Compound	Case	Theory	Remark	Result
Pca2₁ Hf₀.₅Zr₀.₅O₂ with Mg on 3.12% and Ta on 6.25% of the cation sites	stress-free, one Zr₁₅Hf₁₄Ta₂MgO₆₄ SQS, monodomain, 1 = long axis, 3 = polarization direction with fluorite as the nonpolar reference	LDA	not checked against measurements	stiffness tensor element c11 406 GPa; stiffness tensor element c22 400 GPa; stiffness tensor element c33 383 GPa; stiffness tensor element c23 133 GPa; stiffness tensor element c13 126 GPa; stiffness tensor element c12 164 GPa
anion-doped polar o-ZrO₂ with 1.56% of the anion sites occupied by C and 1.56% of the O sites vacant as charge compensation	cell and ions relaxed to zero stress, Zr₃₂CO₆₂ cell, single-domain state, 1 along the long axis, 3 along P measured from the fluorite phase	PBEsol	not checked against measurements	stiffness tensor element c11 350 GPa; stiffness tensor element c22 388 GPa; stiffness tensor element c33 385 GPa; stiffness tensor element c23 134 GPa; stiffness tensor element c13 115 GPa; stiffness tensor element c12 143 GPa
Pca2₁ HfO₂ with Mg on 6.25% and Nb on 12.5% of the cation sites	stress-free, one Hf₂₆Nb₄Mg₂O₆₄ SQS, monodomain, 1 = long axis, 3 = polarization direction with fluorite as the nonpolar reference	LDA	not checked against measurements	stiffness tensor element c11 396 GPa; stiffness tensor element c22 396 GPa; stiffness tensor element c33 386 GPa; stiffness tensor element c23 131 GPa; stiffness tensor element c13 119 GPa; stiffness tensor element c12 156 GPa
wurtzite ZnS with Ca on 8.33% of the cation sites	stress-free, one quasi-random Zn44Ca4S48 cell, single domain	r²SCAN	not checked against measurements	stiffness tensor element c11 113 GPa; stiffness tensor element c12 58 GPa; stiffness tensor element c13 48 GPa; stiffness tensor element c33 113 GPa; stiffness tensor element c44 26 GPa
Pca2₁ ZrO₂ with Zn on 6.25% and W on 6.25% of the cation sites	stress-free, one Zr₂₈Zn₂W₂O₆₄ SQS, monodomain, 1 = long axis, 3 = polarization direction with fluorite as the nonpolar reference	HSE06	not checked against measurements	stiffness tensor element c11 240 GPa; stiffness tensor element c22 355 GPa; stiffness tensor element c33 362 GPa; stiffness tensor element c23 115 GPa; stiffness tensor element c13 60 GPa; stiffness tensor element c12 89 GPa
cation–anion codoped Pca2₁ ZrO₂ (Y on 3.12% of cation sites, H on 1.56% of anion sites)	stress-free, one Zr₃₁YO₆₃H SQS, monodomain, 1 = long axis, 3 = polarization direction with fluorite as the nonpolar reference	LDA	not checked against measurements	stiffness tensor element c11 395 GPa; stiffness tensor element c22 389 GPa; stiffness tensor element c33 370 GPa; stiffness tensor element c23 132 GPa; stiffness tensor element c13 128 GPa; stiffness tensor element c12 164 GPa
Pca2₁ Hf₀.₇₅Zr₀.₂₅O₂ with 6.25% Ti on the cation sites	stress-free, one Hf₂₃Zr₇Ti₂O₆₄ SQS, monodomain, 1 = long axis, 3 = polarization direction with fluorite as the nonpolar reference	LDA	not checked against measurements	stiffness tensor element c11 409 GPa; stiffness tensor element c22 409 GPa; stiffness tensor element c33 392 GPa; stiffness tensor element c23 135 GPa; stiffness tensor element c13 125 GPa; stiffness tensor element c12 162 GPa
wurtzite ZnO with Sn on 2.08% of the cation sites and compensating vacancies on 2.08% of the cation sites	stress-free, one quasi-random Zn46SnO48 cell, single domain	r²SCAN	not checked against measurements	stiffness tensor element c11 197 GPa; stiffness tensor element c12 121 GPa; stiffness tensor element c13 103 GPa; stiffness tensor element c33 191 GPa; stiffness tensor element c44 37 GPa
polar orthorhombic (Pca21) HfO2 with Al on 12.5% of the cation sites and Mo on 6.25% of the cation sites	stress-free, one quasi-random Hf26Al4Mo2O64 cell, single domain, axis 1 the long one and 3 along the polarization as counted from fluorite	r²SCAN+rVV10	not checked against measurements	stiffness tensor element c11 252 GPa; stiffness tensor element c22 352 GPa; stiffness tensor element c33 375 GPa; stiffness tensor element c23 116 GPa; stiffness tensor element c13 65 GPa; stiffness tensor element c12 95 GPa
wurtzite GaN with P on 8.33% of the anion sites	stress-free, Ga48P4N44 cell, single domain	r²SCAN+rVV10	not checked against measurements	stiffness tensor element c11 333 GPa; stiffness tensor element c12 125 GPa; stiffness tensor element c13 90 GPa; stiffness tensor element c33 375 GPa; stiffness tensor element c44 89 GPa
Pca2₁ Hf₀.₅Zr₀.₅O₂ with Sr on 3.12% and W on 3.12% of the cation sites	stress-free, one Hf₁₅Zr₁₅SrWO₆₄ SQS, monodomain, 1 = long axis, 3 = polarization direction with fluorite as the nonpolar reference	r²SCAN+rVV10	not checked against measurements	stiffness tensor element c11 345 GPa; stiffness tensor element c22 384 GPa; stiffness tensor element c33 366 GPa; stiffness tensor element c23 126 GPa; stiffness tensor element c13 101 GPa; stiffness tensor element c12 135 GPa
Pca2₁ ZrO₂ with Sc on 12.5% and W on 6.25% of the cation sites	stress-free, one Zr₂₆Sc₄W₂O₆₄ SQS, monodomain, 1 = long axis, 3 = polarization direction with fluorite as the nonpolar reference	r²SCAN+rVV10	not checked against measurements	stiffness tensor element c11 322 GPa; stiffness tensor element c22 358 GPa; stiffness tensor element c33 360 GPa; stiffness tensor element c23 114 GPa; stiffness tensor element c13 88 GPa; stiffness tensor element c12 117 GPa